{"formula": "Ti3NbC2", "sg": "R-3m", "case": "isolated P solute atom", "xc": "r²SCAN", "solution energy of P on the C site [eV]": -1.73, "C-site substitutional solution enthalpy of P at solute saturation [eV]": 1.77, "volume change per P atom substituting for C [Å3]": 7.4}